compound & space group & method & electronic DOS at the Fermi energy [per eV per atom] \\
\hline
NiPd6Zn2 & P42/mnm & r2SCAN meta-GGA & 0.39 \\
Ba2Pd5Ag5 & Pmmm & r2SCAN meta-GGA & 0.22 \\
IrRuScTi & F-43m & r2SCAN meta-GGA & 0.11 \\
Ga$_5$RhTi & P4/mmm & r2SCAN meta-GGA & 0.35 \\
HfP$_2$Sc & I4$_1$/amd & r2SCAN meta-GGA & 0.34 \\
La$_2$S$_3$Y & P-3m1 & r2SCAN meta-GGA & 0.53 \\
Sr2AgSb2 & C2/m & r2SCAN+rVV10 & 0.042 \\
LaCo3 & R-3m & r2SCAN meta-GGA & 0.81 \\
Ge$_3$Hf$_5$P & P6$_3$/mcm & r2SCAN meta-GGA & 0.34 \\
Cu$_2$SrZn & R3m & r2SCAN meta-GGA & 0.44 \\
Co$_2$CrOs & Cmcm & r2SCAN meta-GGA & 0.55 \\
C$_3$Ga$_3$Mo$_2$Nb$_4$ & C2/c & r2SCAN meta-GGA & 0.45 \\
FePd6Cu2 & C2/m & r2SCAN meta-GGA & 0.47 \\
Ni$_3$Sc$_4$ & C2/m & r2SCAN meta-GGA & 0.63 \\
Ga$_2$Pd$_6$Sb & P-62m & r2SCAN meta-GGA & 0.34 \\
Bi$_4$InTe$_7$ & P-3m1 & r2SCAN+rVV10 & 0.33 \\
Al$_3$Mn$_2$ & P4$_1$32 & r2SCAN meta-GGA & 0.42 \\
Ca2IrN2 & I4/mmm & r2SCAN meta-GGA & 0.39 \\
Co$_5$Fe & P-1 & r2SCAN meta-GGA & 0.81 \\
Mg$_6$PtSn$_2$ & Immm & r2SCAN meta-GGA & 0.42 \\
CdCr$_2$O$_8$Y & I-4m2 & r2SCAN+U & 0.066 \\
AgCa$_6$In$_5$ & P2/m & r2SCAN meta-GGA & 0.52 \\
Al$_2$MgPt$_4$Y & R-3m & r2SCAN meta-GGA & 0.43 \\
Ag$_8$Al$_3$Sr$_3$ & C2/m & r2SCAN meta-GGA & 0.42 \\